Calculations on monoclinic Ga2Au2SiO4 (No. 8) (no spin) with r2SCAN yield a mean atomic volume of 16 Å³/atom.
Calculations on CrFe3As3 (C2/m) with r²SCAN+rVV10 yield a mean atomic volume of 15 Å³/atom.
With r²SCAN+U, we obtain for Ca2Cu3O5 (Cmmm) a magnetic moment per atom of 0.0 μB/atom.
Calculations on tetragonal Al7Fe4Nb (No. 123) with r2SCAN yield a mean atomic volume of 14 Å³/atom.